Computed values

C13H9N5O2 (P-1) was studied in r2SCAN+rVV10, where its mean Bader basin volume (C) equals 10.1 Å³, its mean Bader basin volume (H) equals 5.9 Å³, its mean Bader basin volume (O) equals 16.2 Å³ and its mean Bader basin volume (N) equals 11.7 Å³.